Computed values

* Si₂CGe [P-4m2], (100) surface, slab thickness = 12.2 Å: DFT-r2SCAN (remark: doubtful: it includes the strain energy of another functional's geometry) surface energy 0.73 J/m²
* ordered Mg₀.₈Cd₀.₂Ag [P4/mmm]: PBEsol+D3 density of states within about 0.4 eV of the Fermi level 0.277 states/eV per atom